Calculated properties

formula	space group	system	method	remark	result
In₂SnC	P6₃/mmc, hexagonal	-	WC	-	computed band-gap energy 0.00 eV
Ba₄CuAuAs₂	P4/mmm, tetragonal	-	r2SCAN	-	E_form -0.93 eV per atom
C₄Te₆	P2₁/c, monoclinic	at 8 GPa	r2SCAN+D3(BJ)	-	minimum optical phonon frequency ω_min at the Γ point (imaginary modes negative) 36.24 cm-1
MgHgZnS₃	Imm2, orthorhombic	-	r2SCAN	-	E_form -0.93 eV per atom
L12 HfIr₃	-	at 2 GPa	PBEsol	-	second-order elastic constant C44 235.1 GPa; Poisson's ratio (Voigt–Reuss–Hill average) 0.270; polycrystalline longitudinal sound velocity 5.143 km s⁻¹; polycrystalline shear wave velocity 2.888 km s⁻¹; θ_D from the mean sound velocity 388.2 K
TaMo₃S₅Te₃	Pm, monoclinic	-	HSE06+D3(BJ)	-	computed band-gap energy 0.00 eV
MoCoGe	Pnma, orthorhombic	-	SevenNet-l3i5 (machine-learned potential)	without LO-TO splitting	ω_max(Γ) 294 cm-1
β-MoGe2	I4/mmm	-2.4% biaxial strain in the (100) plane	MS2	-	density of states within about 0.2 eV of the Fermi energy 0.143 states/eV per atom
Al₅GaP₅As	Pmm2, orthorhombic	+4.5% shear strain between [001] and [010]	SCAN+rVV10	-	computed minimum direct band gap 1.618 eV
TaTiCo₄Mo₂	P4̄m2, tetragonal	-	PET-OMat-S (machine-learned potential)	-	V/N 13.3 A^3/atom
Ba₃In₂O₆	I4/mmm, tetragonal	-2.4% biaxial strain in the (001) plane, other dimensions held	SCAN0	-	E_onset (α = 10 μm⁻¹) 4.198 eV; RI at 589 nm 1.927; k (589 nm) 0.000; RI at 193 nm 2.216; k (193 nm) 0.310
Cs₂Ag₃I₂Br₃	C2/m, monoclinic	-	HSE06	doubtful	harmonic average of the effective mass of holes over crystal directions 4.230 m_e
KCN	R3m	at 20 GPa	BLYP	-	V/N 13.7 A^3/atom
Ba₄BiTe₂Br	I4/mmm, tetragonal	-	MS-B86bl	-	harmonic average of the effective mass of holes over crystal directions 0.391 m_e
MgCdHgTe₃	C222₁, orthorhombic	-	PET-MAD-S 1.6+D3(BJ) (machine-learned potential)	-	K_0 40 GPa
chromium diarsenide	P6₃/mmc, hexagonal	-	PET-OMat-S (machine-learned potential)	-	second-order elastic constant C44 39.69 GPa; Poisson's ratio (Voigt–Reuss–Hill average) 0.347; polycrystalline longitudinal sound velocity 4.548 km s⁻¹; polycrystalline shear wave velocity 2.202 km s⁻¹; θ_D from the mean sound velocity 283.2 K